First-principles data

tetragonal Fe4 Hf1 Si3 (P4/mmm, No. 123) by GGA-PBEsol => ΔH$_f$ -0.61 eV per atom
Nb3Pd2 (I4/mmm), -3% biaxial strain in the (001) plane by r²SCAN => electronic DOS in a window of about ±0.2 eV centered on the Fermi energy 0.686 states/eV per atom, strain energy 37.65 meV atom⁻¹, average in-plane stress (σ$_{xx}$ + σ$_{yy}$)/2 (tensile > 0) -12.82 GPa
cubic Au1 Pt2 (Fd$\bar{3}$m, No. 227) by r2SCAN+rVV10 (remark: doubtful) => electronic DOS in a window of about ±0.2 eV centered on the Fermi energy 0.438 states/eV per atom
monoclinic B4 N3 P1 (Pm, No. 6) by PET-MAD-S 1.6+D3(BJ) (machine-learned potential) => mean atomic volume 7.3 Å3/atom
SnGeO3 (R3m) by WC => mean atomic volume 11.7 Å3/atom
rhombohedral Ba2 Bi1 O6 Os1 (R$\bar{3}$, No. 148), pressure: 3 GPa by r2SCAN+SOC (remark: not the ground state) => largest on-site spin moment 2.040 μ_B, largest single-atom μ$_{orb}$ (magnitude) 0.079 μ_B
trigonal Al1 Ga2 P1 Sb2 (P3m1, No. 156), ε$_{biax}$ = -1% in the (10$\bar{1}$0) plane by r²SCAN => unit cell dimension c 10.20 Å, mass density 4.734 g/cm3, mean nearest-neighbour distance 2.497 Å, minimum first-shell coordination distance d$_{min}$ of Ga 2.346 Å, longest Ga bond length in the first coordination shell 2.636 Å, strain perpendicular to the (10$\bar{1}$0) plane 0.640 %
MgCdS2 (R3m) by LAK => energy per atom referenced to the P$\bar{4}$m2 structure 6.69 meV atom⁻¹
monoclinic Ba1 Hf1 O6 Pt1 Sr1 (Cm, No. 8) by r2SCAN+D3(BJ)-ATM => maximum phonon frequency at Γ (simulation cell) 819.5 cm^-1, ΔE$_{mix}$ vs. C2/m Sr$_2$HfPtO$_6$ and C2/m Ba$_2$HfPtO$_6$ 11.90 meV atom⁻¹
trigonal Ga2 N2 Nb1 Zr3 (P3m1, No. 156) by SevenNet-0 (machine-learned potential) => ΔH$_f$ -1.04 eV per atom
tetragonal C3 Si2 Ta1 (I$\bar{4}$m2, No. 119) by GGA-PBEsol => electronic DOS in a window of about ±0.2 eV centered on the Fermi energy 0.357 states/eV per atom, arithmetic mean of the Voigt and Reuss shear moduli 81.00 GPa, aggregate Young's modulus Y (VRH) 215.5 GPa, stiffness matrix element C11 395.5 GPa, stiffness matrix element C12 77.25 GPa, stiffness matrix element C13 159.8 GPa
cubic ordered KCd$_{0.5}$Zn$_{0.5}$F$_3$ (Fm$\bar{3}$m, No. 225) by HSE => mean atomic volume 15.3 Å3/atom